Calculated properties

formula & space group & system & functional & electron affinity [eV] \\
\hline
VNbO4(001) & I4_1/a & slab thickness = 5.1 Å & HSE06 & 4.25 \\